DFT results

Calculations on Y substituting for Hf in HfZrO4 [P-4m2] (25% Y) with rVV10 yield a computed widest gap in the density of states around EF of 4.120 eV and a computed E_gap (HOMO-LUMO) of 0.000 eV.
Calculations on PbSrHfTiO6 [#25] with r²SCANh yield a computed widest gap in the density of states around EF of 3.585 eV and a computed E_gap (HOMO-LUMO) of 3.585 eV.